DFT results

WC gives Zn8Ag2Au3Cu (space group Pm, No. 6) (remark: doubtful: it includes the strain energy of another functional's geometry) an Au2AgZn4–Cu2AgZn4 mixing energy (R-3m endmembers as reference) of 19.05 meV atom⁻¹.
r²SCAN predicts that Zn4AgAuCu (space group P2/m, No. 10) (remark: doubtful: the cells may differ in a second way, such as a distortion that only some of them made, so their differences needn't come from the stated change) has an Au2AgZn4–Cu2AgZn4 mixing energy (R-3m endmembers as reference) of 13.08 meV atom⁻¹.
WC gives Zn8Ag2AuCu3 (space group Pm, No. 6) (remark: doubtful: it includes the strain energy of another functional's geometry) an Au2AgZn4–Cu2AgZn4 mixing energy (R-3m endmembers as reference) of 37.16 meV atom⁻¹.